Relaxed structures from a DFT study of the etch step (*NH)SiF(CH3)2 + H2O(g) → *NH2 + SiF(CH3)2(OH)(g) (H2O breaking the last Si-N back bond) on α-cristobalite SiO2(101) with 4.9 single silanols per nm²

They can include metastable forms, forms that only their symmetry keeps from distorting, and reference structures, such as a clean host or a free molecule. Many lattices were held, and may come from another functional. Learned potentials proposed many of the starting structures, and made any amorphous part.

A slab (17 H, 1 N, 63 O and 32 Si atoms), relaxed in r2SCAN+rVV10 with the first 40 atoms held:
113
Lattice="12.8567 0 0 -2.0524 12.6918 0 0 0 27.5" pbc="T T F"
H 7.08 2.814 6
H 3.353 5.987 6
H -0.375 9.16 6
H 8.755 12.333 6
H 1.73 0.184 6.474
H 10.859 3.357 6.474
H 7.132 6.53 6.474
H 3.405 9.703 6.474
O 5.86 1.102 7.332
O 2.133 4.275 7.332
O 11.262 7.448 7.332
O 7.535 10.621 7.332
Si 6.589 2.542 7.355
Si 2.862 5.715 7.355
Si -0.866 8.888 7.355
Si 8.264 12.061 7.355
Si 2.254 0.295 7.843
O 9.267 0.518 7.773
Si 11.383 3.467 7.843
O 5.539 3.691 7.773
Si 7.656 6.64 7.843
O 1.812 6.864 7.773
Si 3.929 9.813 7.843
O 10.941 10.037 7.773
O 0 2.816 7.898
O 9.129 5.989 7.898
O 5.402 9.162 7.898
O 1.675 12.335 7.898
Si 5.232 0.017 8.345
O 2.383 1.84 8.29
Si 1.505 3.19 8.345
O 11.512 5.013 8.29
Si 10.634 6.363 8.345
O 7.785 8.186 8.29
Si 6.907 9.536 8.345
O 4.058 11.358 8.29
O 7.806 2.577 8.414
O 4.078 5.75 8.414
O 0.351 8.923 8.414
O 9.481 12.096 8.414
Si 9.105 1.719 8.854
O 10.408 2.675 8.865
Si 5.378 4.891 8.854
O 6.68 5.849 8.866
Si 1.651 8.065 8.854
O 2.954 9.02 8.866
Si 10.782 11.239 8.855
O -0.774 12.196 8.865
O 5.253 0.674 9.813
O 1.524 3.831 9.824
O 10.653 7.004 9.824
O 6.902 10.182 9.825
O 8.911 1.145 10.354
O 5.187 4.313 10.351
O 1.458 7.492 10.353
O 10.604 10.668 10.358
Si 4.571 0.436 11.248
O 0.029 2.194 11.236
O 9.157 5.369 11.24
O 1.739 11.706 11.225
Si 0.834 3.601 11.259
Si 9.962 6.777 11.259
O 5.449 8.527 11.256
Si 6.231 9.947 11.271
O 3.54 1.64 11.562
O -0.171 4.824 11.578
O 8.959 8.001 11.577
O 5.205 11.147 11.62
Si 9.365 1.376 11.893
Si 5.638 4.53 11.893
Si 1.914 7.717 11.893
Si 11.058 10.897 11.899
O 10.833 0.767 12.166
O 9.49 2.947 12.25
O 7.11 3.93 12.168
O 3.382 7.104 12.161
O -0.325 10.311 12.184
O 5.752 6.098 12.259
O 2.035 9.285 12.253
O -1.699 12.468 12.26
O 5.736 0.485 12.368
Si 12.38 1.154 12.382
O 1.985 3.609 12.399
Si 8.657 4.323 12.381
O 11.115 6.791 12.395
Si 4.931 7.48 12.39
O 7.403 9.978 12.387
Si 1.232 10.679 12.385
Si 3.311 2.739 12.732
Si -0.413 5.932 12.738
Si 8.725 9.113 12.736
O 8.303 0.604 12.842
O 4.576 3.744 12.831
O 0.849 6.939 12.835
O 9.997 10.109 12.836
Si 4.984 12.284 12.76
O -0.233 1.845 13.84
O 8.904 5.004 13.843
O 1.522 11.376 13.829
O 5.167 8.148 13.857
O 2.975 1.979 14.135
O -0.763 5.19 14.146
O 8.372 8.377 14.146
H 2.465 11.353 14.096
H 3.293 1.072 14.233
H 0.679 1.804 14.166
H 9.82 4.974 14.159
H 6.085 8.145 14.17
N 4.601 11.482 14.222
H -0.394 4.309 14.289
H 8.752 7.504 14.302
H 4.89 10.511 14.297
H 4.771 11.956 15.099

A free molecule (2 C, 1 F, 7 H, 1 O and 1 Si atoms), relaxed in r2SCAN+rVV10:
12
pbc="F F F"
Si -0.278 -0.353 -0.211
C 0.783 -0.91 1.189
H 0.844 -2.001 1.214
H 1.799 -0.519 1.088
H 0.383 -0.57 2.147
C -0.491 1.482 -0.34
H 0.469 1.986 -0.479
H -1.135 1.744 -1.185
H -0.959 1.886 0.562
F -1.75 -0.959 -0.002
O 0.368 -1 -1.57
H -0.033 -0.785 -2.415
